We ran PET-OMat-S (machine-learned potential) on Na2AgAuTe2 [P-6m2] and found that its isotropic shear modulus μ (Hill approximation) is 11.21 GPa, its polycrystalline Young's modulus (Hill) is 29.76 GPa, its elastic stiffness constant C11 is 85.60 GPa, its elastic stiffness constant C12 is 50.45 GPa, its elastic stiffness constant C13 is 8.99 GPa and its elastic stiffness constant C33 is 23.59 GPa.
When B11 TiAu [P4/nmm, tetragonal] is calculated with PBEsol+DMFT, the largest screened d-shell local moment in the paramagnetic phase is 0.122 μ_B, the maximum short-time (τ = 0) d-shell moment is 1.659 μ_B and the mass enhancement m*/m is 1.155.
We ran TASK on Sb6S4Se2Te3 [Cm] and found that its computed lowest direct bandgap is 0.720 eV.
We ran TPSS on HP2-SiS2 [P21/c] and found that its electron effective mass m* is 0.98 m₀.
When Pd2NiIn4 [R-3m, rhombohedral] is calculated with SevenNet-l3i5 (machine-learned potential), the bulk modulus K is 83 GPa.
We ran DFT-PBEsol on LiF2H [R-3m, rhombohedral] (ε_biax = +4.5% in the (11-20) plane, all other strains zero) and found that its average nearest-neighbor distance is 1.387 Å, its shortest F–neighbor distance in the first coordination shell is 1.159 Å and its distance from fluorine to the furthest atom in its first coordination sphere is 1.159 Å.
When BAl3As2P2 [Pm, monoclinic] is calculated with LAK, the average volume per atom is 20 Å3/atom.
When FeCu12In3 [P4/mmm, tetragonal] (uniaxial strain ε = +4.5% along [100]) is calculated with DFT-r2SCAN, the computed bandgap is 0.0 eV.
When LaSb [P6_3/mmc, hexagonal] is calculated with PET-OMat-S (machine-learned potential), the ΔE relative to Pm-3m is -19.72 meV/atom.
When MgAu5Ag2 [I4/mmm, tetragonal] (-0.75% isotropic strain within the (100) plane) is calculated with DFT-r2SCAN, the electronic density of states near the Fermi level (within about 0.2 eV) is 0.276 states/eV per atom, the E(ε) − E(0) is 0.599 meV/atom and the average in-plane stress (σxx + σyy)/2 (tensile > 0) is -0.714 GPa.
When Ba2UCuO6 [Fm-3m] is calculated with optB88-vdW+U, the electronic density of states near the Fermi level (within about 0.2 eV) is 0.798 states/eV per atom.
We ran PET-OMAD-S (machine-learned potential) on Ti2AuAg [Pmma, orthorhombic] and found that its average volume per atom is 16 Å3/atom.
We ran DFT-PBEsol on Li3PuO4 [I4/mmm] and found that its magnetic moment per atom is 0.4 μB/atom.
When PdGeS [Pca2_1, orthorhombic] is calculated with DFT-r2SCAN, the energy at which optical absorption first reaches 10 per micrometre is 1.037 eV, the reflectivity R(λ = 589 nm) is 54.01 %, the index of refraction at 589 nm is 5.026, the Im(ñ) at 589 nm is 2.720, the index of refraction at 193 nm is 1.435 and the Im(ñ) at 193 nm is 1.790.
When CsIO3 [R3m, rhombohedral] (-2.4% isotropic strain within the (0001) plane) is calculated with DFT-PBEsol (remark: doubtful: two programs disagree under PBEsol), the electron effective mass m* is 0.45 m₀.
When Co2PtTiSi2 [P-4m2, tetragonal] is calculated with DFT (LDA), the average volume per atom is 14 Å3/atom.